crystal & space group & method & result \\
\hline
Rb3MgBr5 & I4/mcm & r²SCAN+rVV10 shifted to the HSE06 gap & direct absorption onset at α = 1 μm⁻¹ 5.14 eV; calculated optical absorption onset relative to E$_g$ 0.23 eV; direct absorption onset at α = 10 μm⁻¹ 6.52 eV; optical absorption coefficient for vertical transitions at a wavelength of 589 nm 0.00 per μm; ideal PCE at 0.5 μm absorber thickness (direct transitions only) 0.0 % \\
Pd14CuAu & Amm2 & r2SCAN & magnetisation μ$_{0M}$ 0.24 T; spin polarization P at the Fermi energy -65 % \\
Na$_2$AgInF$_6$ & R3 & HSE06 & calculated energy band gap 4.08 eV \\
SrAl2Ge2O8 & P-3 & r2SCAN & hole effective mass in the ab plane 7.3 m_e \\
Cu3MnS4 & I-42m & r2SCAN & bandwidth of hyperbolic dispersion 0.00 eV; mean ε2 over 800–2500 nm (interband only, no Drude term) 5.2 \\
Ba3LaTa2O9 & P-3m1 & r2SCAN & resistivity–mean free path product along the worst axis 31.0 ×10⁻¹⁶ Ω m² \\
Fr$_2$TlF$_4$ & I4/mmm & r2SCAN & V$_{zz}$(Fr) -6.73 ×10²¹ V/m²; Fr quadrupolar asymmetry parameter η$_Q$ 0.00; V$_{zz}$(Tl) -3.32 ×10²¹ V/m²; Tl quadrupolar asymmetry parameter η$_Q$ 0.00 \\
Ba$_2$FeInO$_5$ & Imma & r²SCAN+U & m*$_h$,a 0.42 m_e; effective mass of holes in the c direction 0.62 m_e \\
In7Ga5 & Pmm2 & r2SCAN & mean net atomic charge of In from Bader analysis 0.07 e; mean net atomic charge of Ga from Bader analysis -0.10 e \\
LaAg$_3$Ga$_2$ & Cmmm & r2SCAN & La 5d orbital occupancy per atom 2.2; La 5d-band center vs. E$_F$ (occupied states) -2.25 eV; La 4f orbital occupancy per atom 0.1; La 4f-band center vs. E$_F$ (occupied states) -2.01 eV; Ag 4d orbital occupancy per atom 9.7; Ag 4d-band center vs. E$_F$ (occupied states) -5.31 eV \\
La4CeP5 & I4/m & r²SCAN+rVV10 & shortest Ce–P distance 2.96 Å; shortest La–P distance 3.00 Å \\
Au$_3$In & I4/mmm & r2SCAN & imaginary dielectric function ε$_2$ (interband only) at 0.5 eV 23; imaginary dielectric function ε$_2$ (interband only) at 0.75 eV 8.1; imaginary dielectric function ε$_2$ (interband only) at 1 eV 40; imaginary dielectric function ε$_2$ (interband only) at 1.25 eV 27; imaginary dielectric function ε$_2$ (interband only) at 1.5 eV 20; imaginary dielectric function ε$_2$ (interband only) at 2 eV 12 \\
BaSr$_2$Ag$_9$ & R$\bar{3}$m & r2SCAN & Ba 5d PDOS at E$_F$ (states/eV/Ba atom) 0.86; Sr 4d PDOS at E$_F$ (states/eV/Sr atom) 0.75; Ag 4d PDOS at E$_F$ (states/eV/Ag atom) 0.062 \\
Sr$_2$Pd$_3$GaSn$_4$ & P$\bar{4}$m2 & r2SCAN & mean net atomic charge of Sr from Bader analysis 1.41 e; mean net atomic charge of Pd from Bader analysis -0.93 e; mean net atomic charge of Ga from Bader analysis -0.12 e; mean net atomic charge of Sn from Bader analysis 0.02 e \\
LiFeGaF6 & P42nm & r²SCAN+U & formation energy relative to the convex hull 0.0 meV per atom; mass per unit volume 4.14 g/cm^3 \\
BiNiB$_3$O$_7$ & Aem2 & r²SCAN+U & T$_N$ 14 K; T$_{MF}$ 20 K; T$_{CW}$ -20 K; spin-wave bandwidth 5.2 meV; max. magnon speed 3.4 km/s; magnon velocity (minimum) 1.8 km/s \\
Li4MnSi2O7 & Cc & r²SCAN+U & m*$_h$,a 7.0 m_e; hole effective mass along [010] 9.7 m_e; out-of-plane hole effective mass (⊥ ab) 29 m_e \\
Sc2Mn4Ni3C3 & C2/c & r2SCAN & ħω_p 1.44 eV; RMS Fermi velocity 1.49 ×10⁵ m/s; bulk resistivity × electron mean free path 41.3 ×10⁻¹⁶ Ω m²; lowest plasma frequency ω$_p$ 1.17 eV; highest plasma frequency ω$_p$ in any direction 1.56 eV; product of resistivity and electron mean free path along the most favourable axis 35.4 ×10⁻¹⁶ Ω m² \\
Cu$_2$NiTe$_4$ & Imma & r2SCAN & electronic density of states at the Fermi level N(E$_F$) 0.64 per eV per atom \\
SrCa$_2$PN & P4/mmm & r2SCAN & shortest Ca–N distance 2.36 Å; shortest Sr–N distance 2.51 Å; shortest Sr–P distance 3.34 Å \\
Ti$_2$CoPt$_2$CuAl$_2$ & P$\bar{4}$m2 & r2SCAN & Ti 3d PDOS at E$_F$ (states/eV/Ti atom) 0.45; Co 3d PDOS at E$_F$ (states/eV/Co atom) 0.13; Pt 5d PDOS at E$_F$ (states/eV/Pt atom) 0.15; Cu 3d PDOS at E$_F$ (states/eV/Cu atom) 0.099; Al 3p PDOS at E$_F$ (states/eV/Al atom) 0.12 \\
AgSe2Br6 & P-1 & r²SCAN+rVV10 shifted to the HSE06 gap & index of refraction at 589 nm along a principal axis tilted 51° from b 0.30; 589 nm refractive index for polarization 27° off the c-axis 2.21; index of refraction at 589 nm along a principal axis tilted 40° from b 2.81 \\
SrFePtO$_6$ & P312 & r2SCAN & electron eff. mass (ab plane) 2.8 m_e; electron m* (∥ c) 12 m_e \\
Mo3RbCs2F12 & R-3m, No. 166 & r²SCAN+U & mean net atomic charge of Cs from Bader analysis 0.95 e; mean net atomic charge of Rb from Bader analysis 0.92 e; mean net atomic charge of Mo from Bader analysis 2.18 e; mean net atomic charge of F from Bader analysis -0.78 e \\